First-principles data

pristine am-InGaZnO4 surface, N atom (bonded to 2 C and Zr) of intact adsorbed Zr(NMe2)4, θ = 0.86 nm⁻² by PBEsol ΔSCF on r2SCAN+rVV10 geometries (remark: not checked against measurements; one small patch, and a learned potential made the glass; partly dissociated, with a bond stretched by over 18%) → binding-energy shift of the N 1s photoelectron peak relative to the N site bonded to 2 C and Zr in the gas-phase TDMAZ precursor 0.80 eV
pristine (-111) facet of monoclinic-phase HfO2, ordered monolayer of the thiol C11H22S (R-SH → RS* + H*, R = undec-10-enyl, H* on a surface anion), coverage 2.29 molecules nm⁻², 1 per surface cell by optB88-vdW on rev-vdW-DF2 geometries (remark: this kind of calculation missed its lab check; such changes were mostly too negative) → coating-induced work function change Δφ from the vacuum level shift under flat-band conditions -0.74 eV
diamond cubic Si (Fd-3m), Sn on Si's site next to interstitial F, charge 0, spin 1/2, about Cs symmetry, nucleus: Si with 4 Si at 2.36 Å, 4.45 Å from the atom with the most spin, mean of 3 alike by DD-PBE0 on HSE06 geometries (remark: this charge is never the stable one; probably depends on the cell's size; the isotropic part lacks core polarization) → isotropic hyperfine interaction with the ²⁹Si nucleus -31.5 MHz, ²⁹Si dipolar hyperfine coupling T (A∥ = a_iso + 2T) 0.22 MHz
bare ruthenium(0001), reaction Hf(MeCp)2Me(OMe) → C14H19HfO* + H* (by C-H scission; Hf(MeCp)2Me(OMe) = methoxo(methyl)bis(methylcyclopentadienyl)hafnium) at a full inhibitor layer of trimethoxy(propyl)silane (bound by Si(nPr)(OMe)3 → SiC6H15O3* + ½ H2; 1.9 per nm²), less one molecule per cell,, 1.57 nm² supercell, gas pressure 10 Pa by transition-state theory on rev-vdW-DF2//r2SCAN+rVV10 (remark: not checked against measurements; an unconfirmed saddle; assumes that the H is carried off; other bonds change too; with estimated vibrations) → log10(net TOF / s⁻¹) at 150 °C, without competing reactions 1.7, log10(net TOF / s⁻¹) at 250 °C, without competing reactions 1.5, log10(net TOF / s⁻¹) at 350 °C, without competing reactions 0.6
an adlayer of acac on Al/Sc-terminated Al3Sc(111), 2.03 nm² cell, acac: acetylacetonate by rev-vdW-DF2 (remark: not checked against measurements) → average formation energy per adsorbate at a coverage of 0.5 nm⁻², relative to gas-phase CH4, H2O and H2 2.88 eV, average formation energy per adsorbate at a coverage of 1.0 nm⁻², relative to gas-phase CH4, H2O and H2 2.93 eV, average formation energy per adsorbate at a coverage of 1.5 nm⁻², relative to gas-phase CH4, H2O and H2 2.99 eV, average formation energy per adsorbate at a coverage of 2.0 nm⁻², relative to gas-phase CH4, H2O and H2 3.00 eV, average formation energy per adsorbate at a coverage of 2.5 nm⁻², relative to gas-phase CH4, H2O and H2 3.11 eV, average formation energy per adsorbate at a coverage of 3.0 nm⁻², relative to gas-phase CH4, H2O and H2 3.21 eV
gas-phase electron-impact dissociative ionization e + BClI → BCl⁺ + I + 2e by r2SCAN-D4//ωB97X-D3(BJ) (remark: not checked against measurements) → 0 K thermochemical threshold energy 11.88 eV
a-SiO2 slab with 4.1 surface OH per nm², reaction O-H* + Ru(dmpd)2 → O-Ru(dmpd)* + Hdmpd (Ru(dmpd)2 = bis(2,4-dimethylpentadienyl)ruthenium) at a full inhibitor layer of (dimethylamino)trimethylsilane (bound by SiMe3(NMe2) + H* → SiC3H9* + C2H7N; 2.8 per nm²), 1.45 nm² supercell, gas pressure 10 Pa by transition-state theory on rev-vdW-DF2//r2SCAN+rVV10 (remark: not checked against measurements; from a constrained structure, not a true saddle; one patch of a glass that a learned potential made; the final products' energy is unknown; the slab has a lower form; with estimated vibrations) → log10(net TOF / s⁻¹) at 150 °C, without competing reactions -37.1, log10(net TOF / s⁻¹) at 250 °C, without competing reactions -30.3, log10(net TOF / s⁻¹) at 350 °C, without competing reactions -25.7
monoclinic CuAl (C2/m), vacancy on the Al sublattice, Al site, Wyckoff position 2d, β = 125° by PBEsol + dilute-defect thermodynamics (remark: not checked against measurements) → effective energy of formation of the defect at low temperature, stoichiometric crystal 1.06 eV
amorphous Si3N4 with surface densities of 4.3 NH2 and 4.3 NH per nm², reaction Mo(CO)6 → MoC6O6(NH2)* (in which the surface's Si-N bond parts, with what it took from the surface in brackets) at a full inhibitor layer of 2,2,6,6-tetramethyl-3,5-heptanedione (enol) (bound by Hthd + NH2* → C11H19O2* + NH3; 1.7 per nm²), less one molecule per cell,, 1.16 nm² supercell, gas pressure 10 Pa by transition-state theory on r2SCAN+rVV10 (remark: not checked against measurements; its edge-sharing tetrahedra may be unusually reactive; one patch of a glass that a learned potential made; the reference layer relaxed to a lower form; the slab has a lower form; with estimated vibrations) → log10 of the prefactor of the reaction from the adsorbed state in s⁻¹ at 250 °C 12.2, log10 k_fwd (k_fwd in s⁻¹, adsorbed reactant) at 250 °C -3.2
TiN (100), bare, reaction [CH3O]* + Mo(PhEt)2 → [CH3O]Mo(PhEt)* + PhEt (Mo(PhEt)2 = bis(ethylbenzene)molybdenum) at a full inhibitor layer of trimethoxy(propyl)silane (bound by Si(nPr)(OMe)3 → SiC5H13O2* + CH3O*; 1.7 per nm²), less one molecule per cell,, 1.78 nm² supercell, gas pressure 10 Pa by transition-state theory on r2SCAN+rVV10 (remark: not checked against measurements; from a constrained structure, not a true saddle; its electronic state is in doubt; with estimated vibrations) → log10(net TOF / s⁻¹) at 150 °C, without competing reactions -20.2, log10(net TOF / s⁻¹) at 250 °C, without competing reactions -16.7, log10(net TOF / s⁻¹) at 350 °C, without competing reactions -14.2
adsorbed O2 on Pt(111) by rev-vdW-DF2 → change in zero-point energy upon adsorption 0.05 eV, net atoms-in-molecules (AIM) charge of the adsorbate -0.64 e, adsorption-induced work function shift Δφ for a surface area of 1.29 nm² per adsorbate 0.09 eV, top harmonic vibrational frequency of the adsorbed species 755 cm⁻¹
gas-phase dissociative electron attachment e⁻ + SiMe2Cl2 → SiMe2Cl + Cl⁻ by B2GP-PLYP-D3(BJ)//ωB97X-D3(BJ) (remark: not checked against measurements) → 0 K thermochemical threshold energy 1.36 eV
aqueous [Ni(C3H4N2)2(H2O)4]²⁺, octahedral, triplet, ligand bound by 2 ring N, protonated at ring N ×2; ligand, in any protonation state: imidazole by ωB97M-V/SMD//B3LYP-D4 with no outer waters → Wiberg bond index between Ni and the ring N of the ligand 0.24, smallest Ni–O(water) Wiberg bond index (WBI) 0.14, maximum Ni–OH₂ Wiberg bond index 0.15
gaseous CoCp2⁻, triplet, anion of: bis(cyclopentadienyl)cobalt by ωB97X-D3(BJ) → distance between the central Co atom and a coordinating C atom 2.265 Å, Cp(centroid)–Co–Cp(centroid) angle 180 °
a-Al2O3 slab with 7.2 surface OH per nm², reaction Hf(NEtMe)4 → Hf(NEtMe)3* + NEtMe* (Hf(NEtMe)4 = tetrakis(ethylmethylamido)hafnium), 2.22 nm² supercell, gas pressure 10 Pa by transition-state theory on ωB97M-V//r2SCAN+rVV10 (remark: r2SCAN+rVV10 missed its lab check on sticking probabilities; includes a surface proton's move; one patch of a glass that a learned potential made; the slab has a lower form; with estimated vibrations) → log10 k_fwd (k_fwd in s⁻¹, adsorbed reactant) at 250 °C 3.6
amorphous In-Ga-Zn-O (In:Ga:Zn = 2:1:1), In atom (bonded to 5 O; 3.50 Å from the defect) at an O vacancy (charge +2; the missing O was bonded to 2 In, 1 Ga and 1 Zn; nearest metals In at 2.1 Å, Zn at 2.4 Å, Ga at 2.4 Å, In at 2.7 Å and In at 3.5 Å) by LAK on r2SCAN geometries (remark: such values missed their lab check, which had only other elements; a learned potential made the glass; the structure isn't a minimum in HSE06) → indium-115 quadrupolar coupling C_Q -312 MHz